DFT results

With r²SCAN+rVV10, we obtain for Mo(CO)6 adsorbed on dehydrated a-SiO2 (1.4 free OH nm⁻², strained and exposed Si) (1.45 nm² supercell) (remark: not checked against measurements; one patch of a glass that a learned potential made; the slab has a lower form) a molecular ΔE_ads (negative for binding) of -0.67 eV.